Simulation summary

compound & space group & system & theory & remark & result & experimental value \\
\hline
layered perovskite VSr2O4 & - & Mo_V, 1 in 5 & HSE & doubtful: the cell isn't fully relaxed & density of states within about 0.4 eV of the Fermi level 0.053 states/eV per atom; spin polarisation near the Fermi level 96.45 %; net spin moment of the cell 6 μB; largest spin moment on one atom 1.060 μB & - \\
AlGa3N3As & Cm, no. 8 & Si_Ga (next to 4 N), 16.7% Si & HSE & - & density of states within about 0.4 eV of the Fermi level 0.053 states/eV per atom & - \\
Pd3ZrGe2 & Pmc2_1, no. 26 & - & r²SCAN & - & density of states within about 0.4 eV of the Fermi level 0.530 states/eV per atom & - \\
Cu3Au-type Ni3Mn & - & - & optPBE-vdW & - & density of states within about 0.4 eV of the Fermi level 1.158 states/eV per atom; spin polarisation near the Fermi level 10.27 %; largest spin moment on one atom 3.187 μB & ordered moment 3.15 μB (for Mn, atomically ordered alloy, approximate value) \\
Ti3Hf4CN6 & R3m, no. 160 & Mo_Hf (site 4 of 4), 25% Mo & GGA-PBEsol & - & density of states within about 0.4 eV of the Fermi level 0.409 states/eV per atom & - \\
Ir6HfSi4 & P-6m2, no. 187 & neutral v_Ir (12-fold site), 33-atom cell & HSEsol & - & density of states within about 0.4 eV of the Fermi level 0.261 states/eV per atom & - \\
Ir2Sc3Mg & P4/mmm, no. 123 & Cd_Mg, 1 in 4 & HSEsol & - & density of states within about 0.4 eV of the Fermi level 0.313 states/eV per atom & - \\
SnSi5C3Ge3 & Pmm2, no. 25 & As_C (site 1 of 3), 1 in 12 & vdW-DF-C09 & - & density of states within about 0.4 eV of the Fermi level 0.106 states/eV per atom & - \\
Co4Hf2ScSi4 & C2/m, no. 12 & - & r²SCAN & - & density of states within about 0.4 eV of the Fermi level 0.594 states/eV per atom & - \\
Bi3Co2MnS6 & C2/m, no. 12 & - & r²SCAN & - & density of states within about 0.4 eV of the Fermi level 0.323 states/eV per atom; spin polarisation near the Fermi level 46.75 %; largest spin moment on one atom 3.761 μB & - \\
AgCu8Se6 & R-3 & neutral Cu vacancy (7-fold site), 30-atom cell & rev-vdW-DF2 & - & density of states within about 0.4 eV of the Fermi level 0.600 states/eV per atom & - \\
SrPt4In & F-43m & - & LAK & - & density of states within about 0.4 eV of the Fermi level 0.363 states/eV per atom & - \\